Calculations on TaNbAsBi (Pc, monoclinic) with DFT-PBEsol yield a density of states within about 0.2 eV of the Fermi level of 0.232 states/eV per atom. Calculations on WC-type zirconium monotelluride (under biaxial strain of +2.4% in the (101̄0) plane, other dimensions fixed) with DFT-r2SCAN yield a density of states within about 0.2 eV of the Fermi level of 0.149 states/eV per atom, an energy relative to the unstrained cell of 20.41 meV/atom and a mean in-plane stress, positive in tension of 5.318 GPa. With r2SCAN+SOC, we obtain for Ti₃WZn₂ (P4/mmm, tetragonal) a density of states within about 0.2 eV of the Fermi level of 0.750 states/eV per atom. Calculations on ScGeS (P4/nmm, tetragonal) with HISS yield a density of states within about 0.2 eV of the Fermi level of 0.233 states/eV per atom. With DFT-r2SCAN, we obtain for La₂Rh₂Ag (P2/m, monoclinic) ((001) biaxial strain, ε = +2.4%) a density of states within about 0.2 eV of the Fermi level of 0.586 states/eV per atom, an energy relative to the unstrained cell of 12.11 meV/atom and a mean in-plane stress, positive in tension of 2.999 GPa. Calculations on NbNiSn (F4̄3m, cubic) (pressure: 3 GPa) with DFT-HSE06 yield a density of states within about 0.2 eV of the Fermi level of 0.721 states/eV per atom and a mean Fermi velocity of 3.608 10⁵ m/s. Calculations on Ta₂Cu (I4/mmm, tetragonal) (using the Ta₂Pt cell parameters) with N12 yield a density of states within about 0.2 eV of the Fermi level of 0.803 states/eV per atom and a mean Fermi velocity of 4.446 10⁵ m/s. Calculations on Ba₂Cd₂P₂O (I4/mmm, tetragonal) with DFT-PBEsol yield a density of states within about 0.2 eV of the Fermi level of 0.154 states/eV per atom, a shear modulus (Hill average) of 25.56 GPa, a Young's modulus (Hill average) of 65.74 GPa, an elastic constant C11 of 102.5 GPa, an elastic constant C12 of 54.62 GPa and an elastic constant C13 of 20.12 GPa. With DFT-HSE06, we obtain for TiAl₂ (Cmmm, orthorhombic) (under biaxial strain of -3% in the (100) plane, other dimensions fixed) a density of states within about 0.2 eV of the Fermi level of 0.279 states/eV per atom, an energy relative to the unstrained cell of 26.94 meV/atom and a mean in-plane stress, positive in tension of -9.877 GPa. Calculations on Hf₂TiSe₆ (P3̄m1, trigonal) with vdW-DF-cx yield a density of states within about 0.2 eV of the Fermi level of 0.171 states/eV per atom. Calculations on ZrAl₂Ga (I4/mmm, tetragonal) (using the ZrAl₂Si cell parameters) with MS2 yield a density of states within about 0.2 eV of the Fermi level of 0.287 states/eV per atom and a mean Fermi velocity of 7.090 10⁵ m/s. Calculations on TiNiGa (P6̄2m, hexagonal) (under biaxial strain of +1% in the (101̄0) plane, other dimensions fixed) with vdW-DF-cx yield a density of states within about 0.2 eV of the Fermi level of 0.669 states/eV per atom. Calculations on Dy₂AsO₂ (I4/mmm, tetragonal) with DFT-PBEsol yield a density of states within about 0.2 eV of the Fermi level of 2.819 states/eV per atom, a spin polarisation near the Fermi level of -94.01 % and a largest spin moment on one atom of 4.816 μB. With DFT-PBEsol, we obtain for In₂Se (indium(I) selenide) (C2/m, monoclinic) (using the In₂Te cell parameters) a density of states within about 0.2 eV of the Fermi level of 0.218 states/eV per atom. With PBEsol+SOC, we obtain for CaPtAs (P-6m2) a density of states within about 0.2 eV of the Fermi level of 0.432 states/eV per atom. Calculations on Nb₂Sn (Cmmm, orthorhombic) (using the Hf₂Sn cell parameters) with AM05 yield a density of states within about 0.2 eV of the Fermi level of 0.721 states/eV per atom. Calculations on GaCoF₆ (R3̄, rhombohedral) with DFT-r2SCAN (remark: doubtful: the run may have ended in a false, metastable or unconverged electronic or spin state) yield a density of states within about 0.2 eV of the Fermi level of 0.653 states/eV per atom and a spin polarisation near the Fermi level of -100 %. With DFT-PBEsol, we obtain for La₃AuGa₂ (P4/mmm, tetragonal) a density of states within about 0.2 eV of the Fermi level of 0.832 states/eV per atom, a shear modulus (Hill average) of 21.37 GPa, a Young's modulus (Hill average) of 57.50 GPa, an elastic constant C11 of 82.96 GPa, an elastic constant C12 of 53.76 GPa and an elastic constant C13 of 53.76 GPa. With rMGGAC, we obtain for NbMoSeTe3 (P3m1) (+3% biaxial strain in the (0001) plane) (remark: doubtful: the run may have ended in a false, metastable or unconverged electronic or spin state) a density of states within about 0.2 eV of the Fermi level of 0.609 states/eV per atom and a largest spin moment on one atom of 0.006 μB. With DFT-r2SCAN, we obtain for PdGe (palladium monogermanide) (P2₁3, cubic) a density of states within about 0.2 eV of the Fermi level of 0.310 states/eV per atom. With DFT-PBEsol, we obtain for TiTaRu4Al2 (P4/mmm) a density of states within about 0.2 eV of the Fermi level of 0.622 states/eV per atom, a shear modulus (Hill average) of 113.9 GPa, a Young's modulus (Hill average) of 295.4 GPa, an elastic constant C11 of 393.8 GPa, an elastic constant C12 of 166.5 GPa and an elastic constant C13 of 167.3 GPa. With DFT-HSE06, we obtain for Fe₂Pd₄CuPt (Cmmm, orthorhombic) (pressure: 16 GPa) a density of states within about 0.2 eV of the Fermi level of 0.305 states/eV per atom, a spin polarisation near the Fermi level of -22.10 % and a largest spin moment on one atom of 3.739 μB. Calculations on MoIr₂ (Cmcm, orthorhombic) with DFT-r2SCAN yield a density of states within about 0.2 eV of the Fermi level of 0.587 states/eV per atom, a Drude plasma energy (mean over directions) of 4.749 eV and a resistivity times mean free path, ρλ (mean over directions) of 11.60 10⁻¹⁶ Ω m². With DFT-PBEsol, we obtain for Fe₅S₄ (I4/m, tetragonal) a density of states within about 0.2 eV of the Fermi level of 0.778 states/eV per atom, a spin polarisation near the Fermi level of 9.41 %, a shear modulus (Hill average) of 74.44 GPa, a Young's modulus (Hill average) of 192.6 GPa, an elastic constant C11 of 214.6 GPa and an elastic constant C12 of 132.9 GPa.